Crystal & Space group & Case & Theory & Remark & Result \\
\hline
Hf3Ru3BiAs2 & P3 & +4.5% biaxial strain in the (0001) plane & LAK & - & DOS within ~0.2 eV of EF 0.656 states/eV per atom \\
Co2Cu & P4/mmm & - & TPSS & - & DOS within ~0.2 eV of EF 1.413 states/eV per atom; mean magnitude of the group velocity on the Fermi surface 2.389 10⁵ m/s; spin polarisation in the vicinity of the Fermi level -82.94 %; maximum spin magnetic moment on a single atom 1.788 μB \\
orthorhombic BiVN2F2 & Cmmm & +2.25% shear strain between [001] and [100] & GGA-PBE & - & DOS within ~0.2 eV of EF 0.337 states/eV per atom; spin polarisation in the vicinity of the Fermi level 14.69 %; maximum spin magnetic moment on a single atom 1.096 μB; strain energy 1.502 meV atom⁻¹; shear stress 1.496 GPa \\
trigonal AlTaC2 & P3m1 & on the lattice of AlVC2 & GGA-PBE & - & DOS within ~0.2 eV of EF 0.123 states/eV per atom \\
monoclinic Au2CuInSn4 & P2/m & +2.25% uniaxial strain along [100] & GGA-PBEsol & - & DOS within ~0.2 eV of EF 0.422 states/eV per atom; strain energy 2.217 meV atom⁻¹; uniaxial stress (tension positive) 1.356 GPa \\
monoclinic Hf2TaNbC4 & C2/m & -3% biaxial strain in the (001) plane & GGA-PBEsol & - & DOS within ~0.2 eV of EF 0.274 states/eV per atom; strain energy 47.17 meV atom⁻¹; avg. in-plane stress (+ = tension) -22.86 GPa \\
tetragonal Pb2SbBr & P4/mmm & on the lattice of Pb2SbCl & AM05+SOC & - & DOS within ~0.2 eV of EF 0.268 states/eV per atom \\
CuSnO2 & - & two-dimensional crystal, -1.5% biaxial strain in its plane & GGA-PBEsol & doubtful & DOS within ~0.2 eV of EF 0.225 states/eV per atom \\
AlGeSiO6 & P2 & +1.6% biaxial strain in the (001) plane, other dimensions held & GGA-PBEsol & - & DOS within ~0.2 eV of EF 0.739 states/eV per atom \\
WCoNiSi6 & I4mm & at 6 GPa & GGA-PBEsol & - & DOS within ~0.2 eV of EF 0.279 states/eV per atom \\
monoclinic TaPtSe4 & P2/m & on the lattice of TaPtS4 & optB88-vdW & - & DOS within ~0.2 eV of EF 0.607 states/eV per atom \\
fcc Pt & - & - & r²SCAN & - & DOS within ~0.2 eV of EF 1.785 states/eV per atom; mean magnitude of the group velocity on the Fermi surface 4.239 10⁵ m/s \\